First-principles data

- V$_5$B$_6$ (Cmmm), under biaxial strain of +2.4% in the (001) plane, other dimensions fixed: PET-OMAD-S (machine-learned potential) strain-induced change in total energy 19.84 meV atom⁻¹, half-trace of the in-plane stress tensor (compression negative) 14.82 GPa